r²SCAN on HSE06 geometries run on GaN (gallium(III) nitride), Mn-P pair (Mn_{Ga}–P_{N}), charge +2, spin 1, about C3v symmetry, nucleus: Ga with 3 N at 1.92 Å and 1 P at 2.27 Å, 3.7 Å from the atom with the most spin, mean of 3 alike finished: ⁶⁹Ga nuclear quadrupole coupling eQV_zz/h = 19.6 MHz, site spin magnetisation (Voronoi-cell integration) = 0.011 electrons